hydroxylated monoclinic HfO₂(-111) surface (2.3 terminal OH/nm², 2.3 bridging OH/nm²), surface Hf atom (bonded to 6 O, and to F of the adsorbate; 1.5 Å below the adsorbate-free surface's top heavy atom; one of 2 alike) beside reacted F2 (split into 2 × F (on Hf)), at a coverage of 0.76/nm² by PBEsol ΔSCF on r²SCAN+rVV10 geometries (remark: its lab check passed, but had no case like this; other products may be lower; less sure for a transition metal in a compound) -> Hf 4f7/2 BE shift from the substrate signal 0.10 eV